{"compound": "GaMg4Sn5", "space_group": "P4/mmm, no. 123", "system": "(110) face, thickness t = 9.4 Å", "method": "PET-MAD-S 1.6 (machine-learned potential)", "surface energy [J/m2]": 0.48}
{"compound": "CoMg4", "space_group": "C2/c, no. 15", "system": "manganese dopant on a cobalt site (MnCo), 1 out of 6", "method": "MS-PBEl", "density of states within about 0.4 eV of the Fermi level [states/eV per atom]": 0.456, "spin polarisation near the Fermi level [%]": -23.59, "net spin moment of the cell [μB]": 9.487, "largest spin moment on one atom [μB]": 3.612}
{"compound": "LiSbSr", "space_group": "P4/nmm, no. 129", "method": "r2SCAN+rVV10", "calculated band gap [eV]": 1.02}
{"compound": "SbAsTe3", "space_group": "C2/m", "system": "S substituting for Sb, 1 in 6", "method": "rVV10", "density of states within about 0.4 eV of the Fermi level [states/eV per atom]": 0.250}
{"compound": "SSe6Zn7", "space_group": "Imm2, no. 44", "system": "neutral sulfur antisite on the selenium site (SSe) (site 2 of 3), 28-atom supercell, elemental reference states", "method": "DFT (LDA)", "remark": "doubtful: it includes the strain energy of another functional's geometry", "formation energy [eV]": -0.34}
{"compound": "SSb2Se2", "space_group": "R3m, no. 160", "system": "2D form, 1L", "method": "r2SCAN+D3(BJ)", "formation energy [eV/atom]": -0.22}
{"compound": "Br2ORb4", "space_group": "I4/mmm, no. 139", "system": "(100) face, thickness t = 8.1 Å", "method": "optPBE-vdW", "electron affinity [eV]": 2.33}
{"compound": "MoSi2-type AlAu2", "method": "MS0", "remark": "doubtful: it includes the strain energy of another functional's geometry", "formation energy [eV/atom]": -0.48, "experiment": "AlAu2 (γ): formation enthalpy -104.7 kJ/mol"}
{"compound": "LiSbO2", "space_group": "P4/nmm", "method": "hybrid DFT (HSE06)", "calculated band gap [eV]": 1.73}
{"compound": "CaFeO5Sb", "space_group": "C2/c, no. 15", "system": "neutral interstitial xenon atom (Xe_i), supercell of 32 atoms", "method": "DFT (r2SCAN)", "net spin moment of the cell [μB]": 0.000, "largest spin moment on one atom [μB]": 3.881}
{"compound": "As4Ga5InN2", "space_group": "Pm, no. 6", "system": "antimony dopant on an arsenic site (SbAs) (site 3 of 4), 1 out of 8", "method": "r2SCAN+rVV10", "remark": "doubtful: it includes the strain energy of another functional's geometry", "substitution energy [eV]": 0.91}
{"compound": "LuScCu2O2Se2", "space_group": "P4mm", "method": "hybrid DFT (HSE06)", "calculated widest gap near the Fermi level [eV]": 2.229, "calculated gap between filled and empty levels [eV]": 2.229}
{"compound": "In5N2P3", "space_group": "Cm, no. 8", "system": "neutral missing indium atom (VIn) (site 2 of 5), supercell of 30 atoms", "method": "DFT (r2SCAN)", "largest shift of a host atom [Å]": 2.399}
{"compound": "CuNiSb2", "space_group": "P-3m1, no. 164", "system": "(11-20) face, thickness t = 4.0 Å", "method": "DFT (PBEsol)", "work function [eV]": 4.35}
{"compound": "ClO2SbSr", "space_group": "Cmcm, no. 63", "system": "neutral missing antimony atom (VSb), supercell of 30 atoms", "method": "DFT (r2SCAN)", "mean outward shift of the defect site's first shell of neighbours [Å]": 0.275, "largest shift of a host atom [Å]": 0.408}
{"compound": "NaSSeY", "space_group": "R3m, no. 160", "system": "(11-20) face, thickness t = 4.0 Å", "method": "vdW-DF3-opt2", "remark": "doubtful: it includes the strain energy of another functional's geometry", "surface energy [J/m2]": 0.74}
{"compound": "CrO6Pd2", "system": "2D form", "method": "TASK", "work function [eV]": 7.65}
{"compound": "IrNiScY", "space_group": "F-43m, no. 216", "system": "(110) face, thickness t = 4.6 Å", "method": "hybrid DFT (HSE06)", "calculated band gap [eV]": 0.00}
{"compound": "Ca2MgNi2", "space_group": "Immm, no. 71", "system": "(100) face, thickness t = 8.3 Å", "method": "DFT (r2SCAN)", "density of states within about 0.2 eV of the Fermi level [states/eV per atom]": 0.595}
{"compound": "Ag2CuSbTe4", "space_group": "I-42m, no. 121", "system": "(100) face, thickness t = 6.2 Å", "method": "DFT (PBEsol)", "surface energy [J/m2]": 0.38}
{"compound": "Hf2Mo3N6Zr", "space_group": "P-62m, no. 189", "method": "PET-OMat-S (machine-learned potential)", "elastic constant C44 [GPa]": 165.7, "Poisson's ratio (Hill average)": 0.252, "longitudinal speed of sound in a polycrystal [km/s]": 7.147, "transverse speed of sound in a polycrystal [km/s]": 4.116, "elastic Debye temperature [K]": 612.0}
{"compound": "Sr2H3B5O11", "space_group": "C2", "method": "MS0", "calculated widest gap near the Fermi level [eV]": 6.207, "calculated gap between filled and empty levels [eV]": 6.207}
{"compound": "Pd2Ag2Al", "space_group": "I4/mmm", "method": "DFT (PBEsol)", "density of states within about 0.2 eV of the Fermi level [states/eV per atom]": 0.272, "shear modulus (Hill average) [GPa]": 50.88, "Young's modulus (Hill average) [GPa]": 136.9, "elastic constant C11 [GPa]": 222.8, "elastic constant C12 [GPa]": 92.03, "elastic constant C13 [GPa]": 130.6}
{"compound": "NaRhSe2", "space_group": "R-3m, no. 166", "system": "nickel dopant on a rhodium site (NiRh), 1 out of 7", "method": "DFT (PBEsol)", "net spin moment of the cell [μB]": 1, "largest spin moment on one atom [μB]": 0.536}
{"compound": "Ba2O", "space_group": "P4/nmm, no. 129", "system": "(100) face, thickness t = 12.6 Å", "method": "DFT (r2SCAN)", "work function [eV]": 2.05}
{"compound": "Al2Pd2Ti3", "space_group": "R-3m, no. 166", "system": "neutral missing titanium atom (VTi) (next to 6 Al, 6 Pd and 2 Ti), 28-atom supercell, elemental reference states", "method": "SevenNet-0 (machine-learned potential)", "formation energy [eV]": 1.57}
{"compound": "Ag2Pd2Sr7", "space_group": "Imm2, no. 44", "method": "DFT (PBEsol)", "density of states within about 0.4 eV of the Fermi level [states/eV per atom]": 0.597}
{"compound": "Cu3Sn", "space_group": "P63/mmc, no. 194", "system": "germanium dopant on a copper site (GeCu), 1 out of 18", "method": "DFT (LDA)", "remark": "doubtful: it includes the strain energy of another functional's geometry", "substitution energy [eV]": 1.00}
{"compound": "HfSi2TaW2", "space_group": "Fmm2, no. 42", "system": "(110) face, thickness t = 8.7 Å", "method": "HISS", "work function [eV]": 4.08}
{"compound": "V18CuNi2P3", "space_group": "P3", "method": "DFT (PBEsol)", "calculated band gap [eV]": 0.00}
{"compound": "In2PSb", "space_group": "P3m1", "system": "Ge substituting for P, 1 in 9", "method": "PET-OMAD-S (machine-learned potential)", "substitution energy [eV]": 0.70}
{"compound": "Al4Ca3Pd4", "space_group": "I-42m, no. 121", "system": "neutral missing calcium atom (VCa) (site 2 of 2), 33-atom supercell, elemental reference states", "method": "DFT (r2SCAN)", "formation energy [eV]": 2.73}